{"formula": "slab model of the monoclinic HfO2 (001) surface (P21/c, free-standing, 6 cation layers)", "case": "2×1 cell, bare, 1 Zr_Hf per 53 Å² cell, dopants in the second cation layer", "xc": "r2SCAN+rVV10", "remark": "not checked against measurements", "solution energy (taking up monoclinic ZrO2 and giving off monoclinic HfO2) [eV per Zr]": -0.019, "change in E_vac(dopant side) − E_vac(far side) due to doping [eV]": -0.02}